First-principles data

When RuPd2 (Immm) is calculated with GGA-PBEsol (remark: the magnetic order is undecided), the net magnetization is 0.00 Bohr magnetons per atom.
We ran r2SCAN+rVV10 on BiSnMg2Ba (P4/nmm) and found that its net magnetization is 0.00 Bohr magnetons per atom.
When SnAgPdLu (F-43m) is calculated with r²SCAN, the net magnetization is 0.00 Bohr magnetons per atom.
We ran r²SCAN on Li2OsO4 (C2/m) and found that its net magnetization is 0.00 Bohr magnetons per atom.
We ran r2SCAN+D4 on scheelite-type bismuth orthoarsenate and found that its net magnetization is 0.00 Bohr magnetons per atom.
When InTlRb2F6 (I4/m) is calculated with r2SCAN+rVV10, the net magnetization is 0.00 Bohr magnetons per atom.
We ran HSE on AlCu2BSe4 (I-4) and found that its net magnetization is 0.00 Bohr magnetons per atom.
We ran r²SCAN on TaLi4B4 (P-3m1) and found that its net magnetization is 0.00 Bohr magnetons per atom.
We ran r²SCAN on LaCoGeSi2 (I4mm) and found that its net magnetization is 0.00 Bohr magnetons per atom.
When NaNbO3 (R3m) is calculated with r²SCAN, the net magnetization is 0.00 Bohr magnetons per atom.
When MgSc3 (P63/mmc) is calculated with r²SCAN (remark: the magnetic order is undecided), the net magnetization is 0.44 Bohr magnetons per atom.
When Al2Lu3F15 (P-1) is calculated with r²SCAN, the net magnetization is 0.00 Bohr magnetons per atom.
We ran r2SCAN+rVV10 on Bi3CuRh3Li2 (P63/mcm) and found that its net magnetization is 0.00 Bohr magnetons per atom.
We ran r2SCAN+rVV10 on BiPbLi2 (Fm-3m) and found that its net magnetization is 0.00 Bohr magnetons per atom.
When Hg3LiS3I (R3m) is calculated with r²SCAN, the net magnetization is 0.00 Bohr magnetons per atom.
When CsEuCl3 (cesium europium trichloride) (Pm-3m) is calculated with r2SCAN+rVV10, the net magnetization is 1.40 Bohr magnetons per atom.
When BiAuSr (P63mc) is calculated with r²SCAN, the net magnetization is 0.00 Bohr magnetons per atom.
When Ag44O15 (P-42m) is calculated with r²SCAN, the net magnetization is 0.00 Bohr magnetons per atom.
When Ca2HgN (R-3m) is calculated with r2SCAN+rVV10, the net magnetization is 0.00 Bohr magnetons per atom.
When Ni2MgTb (Fm-3m) is calculated with r²SCAN (remark: 4f moments left out; the magnetic order is undecided), the net magnetization is 0.00 Bohr magnetons per atom.
When GaInCs2Br6 (Fm-3m) is calculated with r2SCAN+rVV10, the net magnetization is 0.00 Bohr magnetons per atom.
When ZrSiAs (P4/nmm) is calculated with GGA-PBEsol, the net magnetization is 0.00 Bohr magnetons per atom.
We ran r²SCAN on Ta4FeP (P4/mcc) (remark: the magnetic order is undecided) and found that its net magnetization is 0.00 Bohr magnetons per atom.
When KPb2Cl5 (I4/mcm) is calculated with r2SCAN+rVV10, the net magnetization is 0.00 Bohr magnetons per atom.